DFT results

Calculations on a regular Si-Si bond with an added N atom near the SiO2/Si0.5Ge0.5(001) interface, Si0.5Ge0.5 strained to Si (1.6 Å into the Si0.5Ge0.5 from interface 1) with HSE06 hybrid DFT (remark: one site in one model; shallow levels aren't counted; the defect moves or rebonds away from this site; its rebonding leaves an atom further out short of a bond) yield a most stable defect charge state with the Fermi energy at the valence-band maximum of Si0.5Ge0.5 of 1 e and a stable charge state at the CBM of Si0.5Ge0.5 of -1 e.